DFT results

OsO4 on hydroxylated α-cristobalite SiO2(101) with 4.9 Q3 silanols per nm² (undissociated, 0.61 molecules/nm²) was studied in r2SCAN+rVV10, where its q_ads (Bader, net) equals -0.01 e and its ΔE_vac on adsorption equals -0.08 eV.
Within HSE06 ΔSCF on r2SCAN+rVV10 geometries, an Al atom (bonded to 3 Cl, and to 2 O of the surface) of intact adsorbed AlCl3 on bare a-InGaZnO4 (coverage 0.86 × 10¹⁴ cm⁻²) (remark: its lab check passed, but had no case like this; one small patch, and a learned potential made the glass; its calibration, in a metal, may not carry over) is found to have an EB(Al 2p3/2) (adsorbate-free surface E_vac = 0, calibrated to one experimental line) of 80.73 eV.